{"formula": "tetragonal AlTi", "sg": "P4/mmm, tetragonal", "case": "substrate-free layer, 0.69 nm thick, parallel to the (111) plane, slab of 3 atomic layers, T = 300 K, current in the [11-2] direction, Miller indices based on the 4-atom cell", "xc": "DFT (r2SCAN)", "remark": "not checked against measurements; magnetic here, unlike the bulk, perhaps spuriously; functionals differ widely on its moments", "ballistic conductance divided by width (G_b/W) [G₀/nm]": 4.67, "specific ballistic conductance G_b/A [×10¹⁵ S/m²]": 0.521, "ballistic conductance per unit area normalised by its bulk value": 0.655, "conductivity ratio σ/σ_bulk assuming equal, constant relaxation times": 0.560, "ratio of majority-spin to total ballistic conductance [%]": 64}
{"formula": "MoP", "sg": "P-6m2", "case": "free-standing 1.12 nm thick (10-10) film, 8 atomic layers, unlike faces with the top one P-terminated, with 9.7 N atoms/nm² adsorbed in an ordered layer on the top face, 300 K, current along [1-210]", "xc": "PBEsol on rescaled r2SCAN geometries", "remark": "not checked against measurements", "width-normalized ballistic conductance at ΔE_F = -0.2 eV [G₀/nm]": 9.73, "width-normalized ballistic conductance at ΔE_F = -0.1 eV [G₀/nm]": 9.34, "width-normalized ballistic conductance at ΔE_F = +0.1 eV [G₀/nm]": 8.44, "width-normalized ballistic conductance at ΔE_F = +0.2 eV [G₀/nm]": 8.18}
{"formula": "orthorhombic PtSi", "sg": "Pnma, orthorhombic", "case": "substrate-free layer, 0.54 nm thick, parallel to the (010) plane, 3-atomic-layer film with current flowing along [100] at 300 K", "xc": "DFT (r2SCAN)", "remark": "not checked against measurements", "width-normalized ballistic conductance at ΔE_F = -0.2 eV [G₀/nm]": 4.79, "width-normalized ballistic conductance at ΔE_F = -0.1 eV [G₀/nm]": 4.13, "width-normalized ballistic conductance at ΔE_F = +0.1 eV [G₀/nm]": 3.57, "width-normalized ballistic conductance at ΔE_F = +0.2 eV [G₀/nm]": 3.68}
{"formula": "hexagonal NTa", "sg": "P-6m2, hexagonal", "case": "substrate-free layer, 1.78 nm thick, parallel to the (10-10) plane, 14 atomic layers thick, inequivalent surfaces, Ta termination on top, current in the [1-210] direction at 300 K", "xc": "PBEsol + non-self-consistent spin-orbit coupling on rescaled r2SCAN geometries", "remark": "not checked against measurements", "width-normalized ballistic conductance at ΔE_F = -0.2 eV [G₀/nm]": 10.9, "width-normalized ballistic conductance at ΔE_F = -0.1 eV [G₀/nm]": 11.2, "width-normalized ballistic conductance at ΔE_F = +0.1 eV [G₀/nm]": 7.72, "width-normalized ballistic conductance at ΔE_F = +0.2 eV [G₀/nm]": 7.17}
{"formula": "RuAl", "sg": "Pm-3m", "case": "free-standing 1.9 nm thick (110) film, 9 atomic layers, 300 K, current along [001]", "xc": "DFT (r2SCAN)", "remark": "not checked against measurements; magnetic here, unlike the bulk, perhaps spuriously; functionals differ widely on its moments", "ballistic conductance divided by width (G_b/W) [G₀/nm]": 28.8, "specific ballistic conductance G_b/A [×10¹⁵ S/m²]": 1.18, "ballistic conductance per unit area normalised by its bulk value": 0.928, "conductivity ratio σ/σ_bulk assuming equal, constant relaxation times": 0.753, "ratio of majority-spin to total ballistic conductance [%]": 50}
{"formula": "hexagonal Ru", "sg": "P63/mmc, hexagonal", "case": "substrate-free layer, 1.88 nm thick, parallel to the (10-10) plane, 16 atomic layers thick, both Ru surface layers 0.78 Å above the subsurface layer as cut, current in the [1-210] direction at 300 K", "xc": "DFT (r2SCAN)", "remark": "not checked against measurements; magnetic here, unlike the bulk, perhaps spuriously; functionals differ widely on its moments", "ballistic conductance divided by width (G_b/W) [G₀/nm]": 31.1, "specific ballistic conductance G_b/A [×10¹⁵ S/m²]": 1.28, "ballistic conductance per unit area normalised by its bulk value": 0.881, "conductivity ratio σ/σ_bulk assuming equal, constant relaxation times": 0.712, "ratio of majority-spin to total ballistic conductance [%]": 51}
{"formula": "cubic Au", "sg": "Fm-3m, cubic", "case": "substrate-free layer, 1.19 nm thick, parallel to the (111) plane, 5-atomic-layer film with current flowing along [10-1] at 300 K", "xc": "PBEsol + non-self-consistent spin-orbit coupling on rescaled r2SCAN geometries", "remark": "not checked against measurements", "width-normalized ballistic conductance at ΔE_F = -0.2 eV [G₀/nm]": 14.0, "width-normalized ballistic conductance at ΔE_F = -0.1 eV [G₀/nm]": 14.1, "width-normalized ballistic conductance at ΔE_F = +0.1 eV [G₀/nm]": 14.6, "width-normalized ballistic conductance at ΔE_F = +0.2 eV [G₀/nm]": 14.7}
{"formula": "NiSi", "sg": "Pnma", "case": "free-standing 0.67 nm thick (010) film, 4 atomic layers, with 3.5 F atoms/nm² adsorbed in an ordered layer on the top face, 300 K, current along [001]", "xc": "RPBE on rescaled r2SCAN geometries", "remark": "not checked against measurements", "ballistic conductance divided by width (G_b/W) [G₀/nm]": 3.00, "specific ballistic conductance G_b/A [×10¹⁵ S/m²]": 0.343, "ballistic conductance per unit area normalised by its bulk value": 0.699, "conductivity ratio σ/σ_bulk assuming equal, constant relaxation times": 0.346, "ballistic conductance normalised by that of the bare film for the same transport direction": 0.751}
{"formula": "hexagonal Os", "sg": "P63/mmc, hexagonal", "case": "substrate-free layer, 2.38 nm thick, parallel to the (0001) plane, 11-atomic-layer film with current flowing along [1-100] at 300 K", "xc": "RPBE on rescaled r2SCAN geometries", "remark": "not checked against measurements", "ballistic conductance divided by width (G_b/W) [G₀/nm]": 38.0, "specific ballistic conductance G_b/A [×10¹⁵ S/m²]": 1.23, "ballistic conductance per unit area normalised by its bulk value": 1.10, "conductivity ratio σ/σ_bulk assuming equal, constant relaxation times": 0.977}
{"formula": "cubic NiSi2", "sg": "Fm-3m, cubic", "case": "substrate-free layer, 0.62 nm thick, parallel to the (111) plane, 6 atomic planes, both sides ending in Si 0.78 Å above the adjacent Ni plane as cut, ordered H overlayer adsorbed on the upper side at 8 atoms nm⁻², current in the [10-1] direction at 300 K", "xc": "RPBE on rescaled r2SCAN geometries", "remark": "not checked against measurements", "ballistic conductance divided by width (G_b/W) [G₀/nm]": 4.56, "specific ballistic conductance G_b/A [×10¹⁵ S/m²]": 0.559, "ballistic conductance per unit area normalised by its bulk value": 0.939, "conductivity ratio σ/σ_bulk assuming equal, constant relaxation times": 0.729, "ratio of majority-spin to total ballistic conductance [%]": 35}
{"formula": "WSi2", "sg": "I4/mmm", "case": "free-standing 1.82 nm thick (110) film, 8 atomic layers, 300 K, current along [1-1-1]", "xc": "PBEsol + non-self-consistent spin-orbit coupling on rescaled r2SCAN geometries", "remark": "not checked against measurements", "ballistic conductance divided by width (G_b/W) [G₀/nm]": 7.32, "specific ballistic conductance G_b/A [×10¹⁵ S/m²]": 0.312, "ballistic conductance per unit area normalised by its bulk value": 1.91, "conductivity ratio σ/σ_bulk assuming equal, constant relaxation times": 0.796}
{"formula": "Mo2N", "sg": "I41/amd", "case": "free-standing 0.64 nm thick (100) film, 3 atomic layers, 300 K, current along [001]", "xc": "RPBE on rescaled r2SCAN geometries", "remark": "not checked against measurements", "ballistic conductance divided by width (G_b/W) [G₀/nm]": 4.77, "specific ballistic conductance G_b/A [×10¹⁵ S/m²]": 0.575, "ballistic conductance per unit area normalised by its bulk value": 0.665, "conductivity ratio σ/σ_bulk assuming equal, constant relaxation times": 0.446}